An O atom (bonded to 2 In and 1 Ga; 3.15 Å from the defect) at an O vacancy (charge +2; the missing O was bonded to 1 In, 1 Ga and 1 Zn; nearest metals In at 2.3 Å, Zn at 2.4 Å, Ga at 2.8 Å, In at 3.1 Å and Ga at 3.4 Å) in a-InGaZnO4 (low density, 5.24 g/cc) was studied in DFT (r2SCAN) (remark: such values missed their lab check; a learned potential made the glass), where its ¹⁷O C_Q equals 4.77 MHz and its electric-field-gradient (EFG) asymmetry η equals 0.54.
Within hybrid DFT (HSE06), Sn on Si's site next to a vacancy of O in alpha-quartz SiO2 (P3221) (charge -1, spin 1/2, about C1 symmetry, nucleus: Sn with 3 O at 2.02 to 2.04 Å, part of the defect and with the most spin) (remark: the isotropic part lacks core polarization) is found to have an a_iso(¹¹⁹Sn) of -8143 MHz and an anisotropic ¹¹⁹Sn hyperfine coupling constant b (A∥ = a + 2b) of -219 MHz.